Simulation summary

GGA-PBEsol predicts that In₆AgBa [No. 123] has an elastic constant C44 of 22.89 GPa, a Poisson's ratio (Hill) of 0.309, a longitudinal sound velocity vl (polycrystalline) of 3.192 km s⁻¹, a shear sound speed (polycrystalline) of 1.678 km s⁻¹ and a Debye characteristic temperature from elastic data of 186.4 K.
MACE-MPA-0 (machine-learned potential) gives Al₈NiZr₂ [No. 123] an elastic constant C44 of 84.23 GPa, a Poisson's ratio (Hill) of 0.233, a longitudinal sound velocity vl (polycrystalline) of 7.161 km s⁻¹, a shear sound speed (polycrystalline) of 4.227 km s⁻¹ and a Debye characteristic temperature from elastic data of 549.0 K.
SevenNet-l3i5 (machine-learned potential) predicts that Be5Ti [P6/mmm] has an elastic constant C44 of 101.2 GPa, a Poisson's ratio (Hill) of 0.204, a longitudinal sound velocity vl (polycrystalline) of 8.743 km s⁻¹, a shear sound speed (polycrystalline) of 5.333 km s⁻¹ and a Debye characteristic temperature from elastic data of 834.7 K.
SevenNet-l3i5 (machine-learned potential) gives Au₂Ni₃Y [No. 191] an elastic constant C44 of 39.95 GPa, a Poisson's ratio (Hill) of 0.333, a longitudinal sound velocity vl (polycrystalline) of 4.203 km s⁻¹, a shear sound speed (polycrystalline) of 2.103 km s⁻¹ and a Debye characteristic temperature from elastic data of 275.8 K.
PET-OMAD-S (machine-learned potential) predicts that InCdSbSe [No. 160] has an elastic constant C44 of 16.84 GPa, a Poisson's ratio (Hill) of 0.309, a longitudinal sound velocity vl (polycrystalline) of 3.506 km s⁻¹, a shear sound speed (polycrystalline) of 1.843 km s⁻¹ and a Debye characteristic temperature from elastic data of 194.3 K.
PET-OMat-S+D3(BJ) (machine-learned potential) predicts that BeMgSn2Sb4 [I-42m] has an elastic constant C44 of 30.04 GPa, a Poisson's ratio (Hill) of 0.295, a longitudinal sound velocity vl (polycrystalline) of 3.777 km s⁻¹, a shear sound speed (polycrystalline) of 2.037 km s⁻¹ and a Debye characteristic temperature from elastic data of 216.3 K.
PET-OMAD-S (machine-learned potential) predicts that Ga₅N₂As₂Sb [No. 160] has an elastic constant C44 of 29.92 GPa, a Poisson's ratio (Hill) of 0.340, a longitudinal sound velocity vl (polycrystalline) of 4.491 km s⁻¹, a shear sound speed (polycrystalline) of 2.213 km s⁻¹ and a Debye characteristic temperature from elastic data of 278.6 K.
HSE predicts that IrGe₂ [No. 225] has an elastic constant C44 of 22.79 GPa, a Poisson's ratio (Hill) of 0.436, a longitudinal sound velocity vl (polycrystalline) of 4.180 km s⁻¹, a shear sound speed (polycrystalline) of 1.407 km s⁻¹ and a Debye characteristic temperature from elastic data of 184.8 K.
GGA-PBEsol predicts that AgRuBa₂C [No. 123] has an elastic constant C44 of 9.83 GPa, a free-carrier plasma energy averaged over all directions of 3.883 eV, an in-plane Drude plasma frequency of 1.917 eV, an intraband plasma energy for polarisation parallel to the c axis of 6.155 eV, a direction-averaged resistivity scaling figure of merit (ρ0λ) of 17.57 10⁻¹⁶ Ω m² and an in-plane ρλ product of 55.65 10⁻¹⁶ Ω m².
MACE-MPA-0 (machine-learned potential) gives Al₂InNP₂ [No. 119] an elastic constant C44 of 43.09 GPa, a Poisson's ratio (Hill) of 0.333, a Vickers hardness (empirical model) of 5.883 GPa, a longitudinal sound velocity vl (polycrystalline) of 6.440 km s⁻¹, a shear sound speed (polycrystalline) of 3.223 km s⁻¹ and a Debye characteristic temperature from elastic data of 410.3 K.
PET-MAD-S 1.6 (machine-learned potential) predicts that Y2AlN3 [P-3m1] has an elastic constant C44 of 110.7 GPa, a Poisson's ratio (Hill) of 0.290, a longitudinal sound velocity vl (polycrystalline) of 7.321 km s⁻¹, a shear sound speed (polycrystalline) of 3.984 km s⁻¹ and a Debye characteristic temperature from elastic data of 569.9 K.
MACE-MPA-0 (machine-learned potential) predicts that Au₄TiSc₃ [No. 123] has an elastic constant C44 of 49.89 GPa, a Poisson's ratio (Hill) of 0.329, a longitudinal sound velocity vl (polycrystalline) of 3.637 km s⁻¹, a shear sound speed (polycrystalline) of 1.835 km s⁻¹ and a Debye characteristic temperature from elastic data of 228.9 K.